{"compound": "Bi1 In2 Te4", "space_group": "#126", "system": "(101) slab, a half layer of Te termination above a half layer of In, a half layer of Te and Te, from the bulk band edges", "method": "r2SCAN+rVV10", "electron affinity [eV]": 4.28}
{"compound": "Ca1 Fe1 La1 O6 Sb1", "space_group": "#1", "system": "(1-11) slab, O termination above FeSb, from the bulk band edges", "method": "r2SCAN+U", "electron affinity [eV]": 2.59}
{"compound": "Cu2 Ga1 In1 Se4", "space_group": "#121", "system": "(001) slab, a half layer of Cu termination above 2 Se, from the bulk band edges", "method": "r²SCAN", "electron affinity [eV]": 4.61}
{"compound": "double perovskite barium manganese tungstate", "space_group": "#225", "system": "(111) slab, a half layer of Mn termination above BaO3, from the bulk band edges", "method": "r2SCAN+U", "electron affinity [eV]": 1.09}
{"compound": "melilite-type Ba2CoSi2O7", "system": "(101) slab, O (out of SiO3) termination above Ba, SiO2 (out of SiO3) and Co, from the bulk band edges", "method": "r2SCAN+U", "electron affinity [eV]": 0.83}
{"compound": "Gd2 O14 S2 Te2 Zn1", "space_group": "#2", "system": "(001) slab, a half layer of Zn termination above O, from the bulk band edges", "method": "HSE", "electron affinity [eV]": 1.67}
{"compound": "MgPdO3", "space_group": "R3c", "system": "(10-14) surface, ending in half a plane of O over O and Mg, from the bulk band edges", "method": "r²SCAN", "electron affinity [eV]": 6.02}
{"compound": "La2 Mn1 O6 V1", "space_group": "#14", "system": "(10-1) slab, O termination above O and O, from the bulk band edges", "method": "r2SCAN+U", "electron affinity [eV]": 3.40}
{"compound": "Cu2CdSiSe4", "space_group": "I-42m", "system": "(103) surface, ending in Cu over Se, from the bulk band edges", "method": "HSE", "electron affinity [eV]": 4.15}
{"compound": "diboron trisulfide (B2S3)", "space_group": "#14", "system": "(101) slab, S (out of BS) termination above B (out of BS), S, BS, B4S6, BS, S, BS, BS and S, from the bulk band edges", "method": "HSE", "electron affinity [eV]": 4.01}
{"compound": "CsTmSiS4", "space_group": "P212121", "system": "(011) surface, ending in S (out of 3 S) over half a plane of Tm, S, Si, 2 S (out of 3 S) and Cs, from the bulk band edges", "method": "HSE", "remark": "4f levels left out", "electron affinity [eV]": 2.43}
{"compound": "La2 S5 Sn1", "space_group": "#55", "system": "(010) slab, S termination above La, from the bulk band edges", "method": "HSE", "electron affinity [eV]": 3.99}